Calculated properties

We ran r2SCAN molecular dynamics on the recoil ejection of O from the surface of α-cristobalite SiO2(101) with 4.9 F per nm² (kick along the outward normal to the O atom, which has 2 O-Si bonds to the surface and lies 1.42 Å below the highest atom, 1.63 nm² cell at 0 K, one trajectory after a recoil of 11.92 eV) and found that its force on oxygen directed back towards the surface at 4.61 fs is 6.33 eV/Å, its force on oxygen directed back towards the surface at 10.01 fs is 8.06 eV/Å, its force on oxygen directed back towards the surface at 17.61 fs is 4.59 eV/Å, its force on oxygen directed back towards the surface at 26.79 fs is 1.81 eV/Å, its force on oxygen directed back towards the surface at 41.49 fs is 1.15 eV/Å and its force on oxygen directed back towards the surface at 62.49 fs is 0.52 eV/Å.